[revTPSS] rhombohedral Mn3GeC (R-3m, #166): crystallographic density Dx = 7.59 g/cc, DOS at the Fermi level = 0.51 per eV per atom